DFT results

Formula & Functional & Work of separation per unit area [J m-2] & Shortest interfacial contact distance [Å] & Contact potential [eV] \\
\hline
Ti5Te4(100) (I4/m) on a NbO(110) (Pm-3m) substrate & r²SCAN+rVV10 & 1.62 & 1.92 & 1.17 \\